Compound & Space group & Theory & Average QTAIM charge of La [e] & Average QTAIM charge of Al [e] \\
\hline
La5Al9 & R-3m & r²SCAN & 1.10 & -0.61 \\